We ran DFT (r2SCAN) on cubic Zn<sub>7</sub>Ag (space group Fm-3m, #225) and found that its plasma frequency is 9.20 eV, its rms Fermi velocity is 13.0 ×10⁵ m/s and its resistivity times mean free path is 8.01 ×10⁻¹⁶ Ω m².